| Crystal | Case | Method | Remark | Result |
|---|---|---|---|---|
| reaction (Cp)* → CHCHCHCHCH* on Rh(111) precovered with 4.0 CO per nm² | 1.01 nm² cell | rev-vdW-DF2 | this method missed its lab check on clean surfaces' barriers | activation barrier from the adsorbed reactant 1.14 eV; reverse activation barrier from the adsorbed product 0.65 eV; energy of the transition state less that on the clean surface, both relative to the gas -0.28 eV |
| splitting of chemisorbed MoOBr into adsorbed MoBr and an oxygen adatom on Si-terminated MoSi2(112) with the tetragonal structure | - | rev-vdW-DF2 | this method missed its lab check | activation barrier from the adsorbed reactant 1.01 eV |
| the reaction CH3C(CH)C(CH2)CH3* → CH3C(C)C(CH2)CH3* + H* on Ru(0001) | - | r²SCAN+rVV10//rev-vdW-DF2 | the same calculation in rev-vdW-DF2 missed its lab check | activation barrier from the adsorbed reactant 0.25 eV |
| CH3CH(CH2)CH3 ligand loss from Al(CH3CH(CH2)CH3)F* to give AlF* and CH3CH(CH2)CH3* on the Al-terminated γ-TiAl(110) surface | - | rev-vdW-DF2 | this method missed its lab check; the top lies below the separated reactants or products | activation barrier from the adsorbed reactant 0.52 eV |
| elementary step SiH2F* + * → SiHF* + H* on NiSi2(111) with Si termination | - | r²SCAN+rVV10//rev-vdW-DF2 | the same calculation in rev-vdW-DF2 missed its lab check | activation barrier from the adsorbed reactant 0.71 eV |
| PF2* → PF* + F* step on the Si-terminated IrSi(011) slab (axes b < a < c) | - | optB88-vdW//rev-vdW-DF2 | the same calculation in rev-vdW-DF2 missed its lab check | activation barrier from the adsorbed reactant 0.39 eV |
| the reaction CH3CH(CH3)N* → CH3C(CH3)N* + H* on Ni/Si-terminated NiSi(111) | - | RPBE//rev-vdW-DF2 | - | activation barrier from the adsorbed reactant 0.56 eV |
| cyclo[CCHCH(O)CHCHCH]* → cyclo[CCCH(O)CHCHCH]* + H* on Ir(211) | - | optB88-vdW//rev-vdW-DF2 | the same calculation in rev-vdW-DF2 missed its lab check | activation barrier from the adsorbed reactant 0.62 eV |
| the reaction SiHF2* → SiF2* + H* on Ni-terminated δ-Ni2Si(100) (axes b < a < c) | - | rev-vdW-DF2 | this method missed its lab check; the top lies below the separated reactants or products | activation barrier from the adsorbed reactant 0.28 eV |
| the reaction MoO(N(CH3)2)* → Mo(N(CH3)2)* + O* on Mo(321) | - | optB88-vdW//rev-vdW-DF2 | the same calculation in rev-vdW-DF2 missed its lab check | activation barrier from the adsorbed reactant 0.57 eV |
| the reaction Si2H6* → SiH3SiH2* + H* on Si-terminated ZrSi2(021) (axes c < a < b) | - | optB88-vdW//rev-vdW-DF2 | the same calculation in rev-vdW-DF2 missed its lab check; a pose with a barely broken bond is lower | activation barrier from the adsorbed reactant 0.16 eV |
| elementary step SiI2OCH3* + * → SiIOCH3* + I* on TaSi2(10-12) with Si termination | - | optB88-vdW//rev-vdW-DF2 | the same calculation in rev-vdW-DF2 missed its lab check | activation barrier from the adsorbed reactant 0.23 eV |
| dissociation of adsorbed AlFI3 into adsorbed AlI3 and F on the Al/Rh-terminated RhAl(110) surface | - | r²SCAN+rVV10//rev-vdW-DF2 | the same calculation in rev-vdW-DF2 missed its lab check; an adsorbate has partly split; only an estimate, as no saddle converged; further bonds break past the saddle | activation barrier from the adsorbed reactant 1.36 eV |
| decomposition of surface-bound Co(PF3)4 to surface-bound Co(PF3)3 and PF3 on silicon-terminated CoSi2(111) | - | rev-vdW-DF2 | this method missed its lab check; the surface itself rearranges; the saddle is mainly another motion than the bond's breaking | activation barrier from the adsorbed reactant 0.46 eV |
| BN(CH3)2* → N(CH3)2* + B* on W(110) | - | optB88-vdW//rev-vdW-DF2 | the same calculation in rev-vdW-DF2 missed its lab check | activation barrier from the adsorbed reactant 1.30 eV |
| loss of a C atom from CCC* to give C2* + C* on an Al-terminated θ-CuAl2(001) slab | - | RPBE//rev-vdW-DF2 | the surface itself rearranges; a much lower path may exist | activation barrier from the adsorbed reactant 1.42 eV |
| dissociation of adsorbed SiH2Cl2 into adsorbed SiH2Cl and Cl on the Si-terminated C54-TiSi2(111) surface precovered with 3.7 N(CH3)2/nm² | 1.36 nm² cell | rev-vdW-DF2 | this method missed its lab check on clean surfaces' barriers; an adsorbed state may be short-lived; it may split as it lands; the layer rearranges into a higher form than its reference, and a lower one may exist | activation barrier from the adsorbed reactant 1.00 eV |
| dissociation of adsorbed CH3C into adsorbed CH2C and H on Mo/N-terminated β-Mo2N(001) | - | RPBE//rev-vdW-DF2 | - | activation barrier from the adsorbed reactant 0.39 eV |
| dissociation of adsorbed CHNH into adsorbed HCN and H on the Al/Sc-terminated Al3Sc(111) surface | - | optB88-vdW//rev-vdW-DF2 | the same calculation in rev-vdW-DF2 missed its lab check | activation barrier from the adsorbed reactant 1.20 eV |
| elementary step CH3O* + * → CH3* + O* on Al3Ta(110) with Al termination | - | optB88-vdW//rev-vdW-DF2 | the same calculation in rev-vdW-DF2 missed its lab check; a structure isn't fully relaxed | activation barrier from the adsorbed reactant 1.45 eV |
| decomposition of adsorbed Ta(NH3)Cl3 to adsorbed Ta(NH3)Cl2 and adsorbed Cl on the nitrogen-terminated (10-11) face of ε-TaN | - | rev-vdW-DF2 | this method missed its lab check | activation barrier from the adsorbed reactant 0.24 eV |
| Al(C2H5)3Cl(ads) → Al(C2H5)2Cl(ads) + C2H5(ads) on mixed-terminated (Al/Co) CoAl(110) | - | optB88-vdW//rev-vdW-DF2 | the same calculation in rev-vdW-DF2 missed its lab check; close to its periodic image, so may depend on the cell's size; the barrier may be too low, as DFT didn't follow the whole path | activation barrier from the adsorbed reactant 0.08 eV |
| the reaction Al(CH3)Cl2* → Al(CH3)Cl* + Cl* on Al-terminated Al3Ti(110) | - | r²SCAN+rVV10//rev-vdW-DF2 | the same calculation in rev-vdW-DF2 missed its lab check | activation barrier from the adsorbed reactant 0.26 eV; energy of the transition state relative to the gas-phase reactant -1.62 eV |
| Rh(CH2CHCH2)(CO)* → Rh(CH2CHCH2)* + CO* reaction on silicon-terminated MnP-type RhSi(011) (axes b < a < c) | - | r²SCAN+rVV10//rev-vdW-DF2 | the same calculation in rev-vdW-DF2 missed its lab check; only an estimate, as no saddle converged | activation barrier from the adsorbed reactant 1.59 eV |
| the reaction BHOC(CH3)(CHC(CH3)(O))* → acac* + BH* on Cu(111) | acac: acetylacetonate | optB88-vdW//rev-vdW-DF2 | the same calculation in rev-vdW-DF2 missed its lab check | activation barrier from the adsorbed reactant 1.06 eV |
| loss of one H from AlH2(N(CH3)2)* to form AlH(N(CH3)2)* and H* on mixed Al/Ni-terminated NiAl(110) | - | rev-vdW-DF2 | this method missed its lab check | activation barrier from the adsorbed reactant 0.14 eV; energy of the transition state relative to the gas-phase reactant -2.25 eV |
| reaction Ir(EtCp)(cod)* → Ir(EtCp)* + cod* on Al/Ir-terminated IrAl(110) | cod: 1,5-cyclooctadiene | optB88-vdW//rev-vdW-DF2 | the same calculation in rev-vdW-DF2 missed its lab check; the path may rise further; only an estimate, as no saddle converged | activation barrier from the adsorbed reactant 1.28 eV; energy of the transition state relative to the gas-phase reactant 0.14 eV |
| dissociation of adsorbed CH3NH2 into adsorbed CH2NH2 and H on the N/Ti-terminated TiN(100) surface | - | optB88-vdW//rev-vdW-DF2 | the same calculation in rev-vdW-DF2 missed its lab check | activation barrier from the adsorbed reactant 1.63 eV; energy of the transition state relative to the gas-phase reactant 0.55 eV |
| the reaction cyclo[CH2CH2CH2CHCHCH]* → chd* + H* on Co(0001) | chd: 1,3-cyclohexadiene | rev-vdW-DF2 | this method missed its lab check | activation barrier from the adsorbed reactant 0.42 eV |
| decomposition of surface-bound CH2CH to surface-bound CH2 and CH on silicon-terminated Mo3Si(110) | - | optB88-vdW//rev-vdW-DF2 | the same calculation in rev-vdW-DF2 missed its lab check | activation barrier from the adsorbed reactant 1.24 eV |
| elementary step CH3N* + * → CH3* + N* on NbSi2(10-12) with Si termination | - | RPBE//rev-vdW-DF2 | the surface itself rearranges | activation barrier from the adsorbed reactant 1.91 eV |